bare α-Al2O3(0001), surface Al atom (bonded to 3 O, and to F of the adsorbate; 0.3 Å above the adsorbate-free surface's top heavy atom) beside intact adsorbed MoF6, coverage 0.73 per nm² by r2SCAN on r2SCAN+rVV10 geometries (remark: partly dissociated, with a bond stretched by over 18%; at best metastable, as a reacted form is lower; a bond of the surface opens) → Bader charge of Al (ground state) 2.49 e, Bader charge of Al (with the core hole, counting its charge) 3.00 e
clean CoSi₂(111) surface with Si–Co–Si trilayer termination, surface Si atom (bonded to 3 Co and Si, and to N of the adsorbate; 0.1 Å above the adsorbate-free surface's top heavy atom) beside intact adsorbed HfCp(NMe2)3, surface coverage 0.91 nm⁻² by r2SCAN on r2SCAN+rVV10 geometries → Bader charge of Si (ground state) 0.93 e, Bader charge of Si (with the core hole, counting its charge) 0.06 e
amorphous Hf2Si2O5N2, reaction Hf-N + NH3 → Hf-NH2 + H-N of one molecule with one Hf-N bond, at one 2 Å bond picked as typical, with the attacked Hf bonded to 5 O and 1 N, and the leaving N to 2 Si and 1 Hf at angles of 100° and 139° to the bond, in the product by r2SCAN+rVV10 (remark: a learned potential made the glass; other bonds change too; the attacked bond doesn't fully break) → distance from the attacked Hf to the leaving N 2.21 Å, distance from the attacked Hf to the molecule's N 2.15 Å, distance from the molecule's N to the transferred H 3.64 Å, distance from the leaving N to the transferred H 1.04 Å
a-InZnO (In:Zn = 1:3), O atom (neighbours Zn at 1.97 Å (which has 4 O), Zn at 1.99 Å (4 O), Zn at 1.99 Å (4 O), In at 2.16 Å (5 O)), defect-free quenched configuration #1 by HSE06 ΔSCF on r2SCAN geometries (remark: not checked against measurements; a learned potential made the glass) → core-level O 1s binding-energy shift (relative to its element's mean in the defect-free film) 0.50 eV
lone Mo adatom on a suspended h-BN sheet, one layer thick, with one SW defect, as adsorbed, bottom-side approach by r2SCAN+rVV10 (remark: this method missed its lab check; the atom heals the defect) → height above the sheet's mid-plane -1.49 Å
adsorbate reaction SiBr* + H* ⟶ HBr* + Si* on the (321) surface of molybdenum by harmonic transition-state theory on optB88-vdW//rev-vdW-DF2 (remark: the same calculation in rev-vdW-DF2 missed its lab check on barriers; probably too high; only an estimate, as no saddle converged) → log10 of the forward rate constant in s⁻¹ (200 °C, per site at unit coverages) -7.2, log10 of the forward rate constant in s⁻¹ (300 °C, per site at unit coverages) -3.4, log10 of the forward rate constant in s⁻¹ (400 °C, per site at unit coverages) -0.7, log10 of the backward rate constant in s⁻¹ (300 °C, per site at unit coverages) 1.8
zircon-type ZrSiO₄, substitutional fluorine impurity at the oxygen site, growth conditions chosen to minimise the dopant's formation energy, chemical potentials of -4.46 eV (F) and -4.53 eV (O) referenced to the elements by r2SCAN with HSE06 band edges + a polaron self-interaction correction (remark: not checked against measurements) → formation energy with Fermi level at valence band top (charge 0) 1.97 eV
the reaction HfHN* → HfN* + H* on Hf/N-terminated HfN(100) by RPBE//rev-vdW-DF2 (remark: this method puts whole depositions too far uphill; the program warned about an electronic state) → reaction energy (each species adsorbed separately) 0.40 eV